Compound  Space group  Method  Cell volume per atom [A^3/atom]
IrFeSi2  #123  r²SCAN  11.8